Simulation summary

HSE06 run on chalcopyrite cadmium silicon diarsenide, under an applied pressure of 2 GPa finished: (V − V_0)/V_0 = -2.682 %
r²SCAN run on Zr2MnZn (P4/mmm), under an applied pressure of 2.5 GPa finished: (V − V_0)/V_0 = -1.776 %
HSE06+D3 run on C5N4 (R3c), under an applied pressure of 2 GPa finished: (V − V_0)/V_0 = -14.19 %
r²SCAN run on Ti4N3 (I4/mmm), under an applied pressure of 2.5 GPa finished: (V − V_0)/V_0 = -0.997 %
r²SCAN run on Ni2Au3CuSn6 (P-31c), under an applied pressure of 12 GPa finished: (V − V_0)/V_0 = -8.679 %
r²SCAN run on InGa5P2Sb4 (P3m1), under an applied pressure of 4 GPa finished: (V − V_0)/V_0 = -5.909 %
r²SCAN run on Hf8Zn (I4/mmm), at 3 GPa finished: (V − V_0)/V_0 = -2.681 %
PBEsol run on Ti2Co4CuRh (P4/mmm), under an applied pressure of 2.5 GPa finished: (V − V_0)/V_0 = -1.081 %